Computed values

We ran HSE06 on the point defect Mg_Ga in beta-gallium oxide (charge 0, spin 1/2, on the Ga site with 6 O at a mean 2.00 Å, about C1 symmetry, nucleus: Ga with 6 O at 1.93 to 2.09 Å, 2.09 Å from the atom with the most spin) and found that its nuclear quadrupole coupling constant (NQCC) of gallium-69 is 19.8 MHz, its electric field gradient asymmetry parameter is 0.15, its spin-up minus spin-down electron count in the atom's Voronoi cell is -0.006 electrons, its s-orbital spin population in the atom's PAW sphere is -0.003 electrons and its p contribution to the site's PAW-sphere spin magnetisation is -0.005 electrons. We ran r²SCAN on HSE06 geometries on Os on Ga's site in InGaZnO4 (P2/m) (Ga and Zn ordered in rows, charge +3, spin 1, about Cs symmetry, nucleus: Ga with 4 O at 1.83 to 1.93 Å, 3.28 Å from the atom with the most spin) and found that its nuclear quadrupole coupling constant (NQCC) of gallium-69 is 17.3 MHz and its spin-up minus spin-down electron count in the atom's Voronoi cell is 0.006 electrons. We ran HSE06 on the point defect Sb_N in wurtzite gallium nitride (charge +2, spin 1, about C1 symmetry, nucleus: Ga with 3 N at 1.89 to 1.92 Å and 1 Sb at 2.47 Å, 2.47 Å from the atom with the most spin) (remark: the ground state is unsure) and found that its nuclear quadrupole coupling constant (NQCC) of gallium-69 is 46.4 MHz, its electric field gradient asymmetry parameter is 0.24, its spin-up minus spin-down electron count in the atom's Voronoi cell is 0.068 electrons, its s-orbital spin population in the atom's PAW sphere is -0.004 electrons, its p contribution to the site's PAW-sphere spin magnetisation is 0.027 electrons and its d-projected spin magnetization within the atom's PAW sphere is 0.015 electrons. When a nearest-neighbor P_Si–Ga_Si pair in alpha-quartz silica (charge -1, spin 1/2, about C1 symmetry, nucleus: Ga with 4 O at 1.79 to 1.83 Å, part of the defect, 3.14 Å from the atom with the most spin) is calculated with PBEsol on HSE06 geometries (remark: this charge is never the stable one), the nuclear quadrupole coupling constant (NQCC) of gallium-69 is 12.0 MHz and the spin-up minus spin-down electron count in the atom's Voronoi cell is 0.001 electrons.